Simulation summary

Formula	System	Method	Remark	Cross section at the 1st of 3 maxima in the O K-edge NEXAFS spectrum [Mb]	O K-edge XAS intensity at the top of peak 2 of 3 (as a cross section) [Mb]	O K-edge absorption cross section at the 3rd of 3 peaks [Mb]
amorphous InGaZnO₄ with a low mass density of 5.24 g cm⁻³	O atom (neighbours Ga at 1.87 Å (which has 4 O), Ga at 1.89 Å (4 O), Zn at 1.96 Å (4 O)), defect-free, quenched sample 2, 1 eV broadening, energy scale calibrated to ZnO's measured peak	LAK with a full core hole on r2SCAN geometries	not checked against measurements; a learned potential made the glass	1.09	0.66	0.67